At the r²SCAN+rVV10 on rev-vdW-DF2 geometries level, an ordered monolayer of the carboxylic acid C7HF5O2 (R-COOH → RCOO* + ½ H2, R = pentafluorophenyl) on bare Ru(0001) (3.97 molecules per nm², 2 per cell) (remark: this kind of calculation missed its lab check; such changes were mostly too negative) shows a WF shift vs. uncoated substrate of -0.06 eV.
At the LAK on r²SCAN geometries level, an O atom (bonded to 2 In and 1 Zn at 2.00 to 2.12 Å) in amorphous In-Ga-Zn oxide (In:Ga:Zn = 3:1:1) (defect-free, quenched sample 7) (remark: such values missed their lab check; a learned potential made the glass) shows a C_Q(¹⁷O) of 5.04 MHz.
According to harmonic transition-state theory on r²SCAN+rVV10//rev-vdW-DF2, the reaction MoH2Cp2* → MoH2(Cp)* + (Cp)* on Mo(110) precovered with 10.3 CO per nm² (1.75 nm² surface supercell) (remark: the same calculation in rev-vdW-DF2 missed its lab check on clean surfaces' barriers; an adsorbate's ring lies on the surface, and has nearly left its metal; an adsorbed state may be short-lived; the saddle has no imaginary mode on a rigid slab; may be too fast, as any rise to the separated fragments isn't counted) has a log10 k_f(200 °C) in s⁻¹ of 6.9, a log10 k_f(300 °C) in s⁻¹ of 7.9 and a log10 k_f(400 °C) in s⁻¹ of 8.7.
According to dielectric-dependent r²SCAN hybrid on r²SCAN geometries, Co interstitial at the perfect screw dislocation in Ge (germanium) (Fd-3m, #227) (Burgers vector 1/2⟨110⟩, line along ⟨110⟩, core structure: glide set, reconstructed with a double period, one defect per 16.1 Å of line) (remark: the same calculation in r2SCAN missed its lab check in Si; an electronic state is unsure) has a dislocation binding energy (positive = attractive), E_F at 48% of the gap above the VBM, charge 0 at the core and +1 in the bulk of 0.61 eV.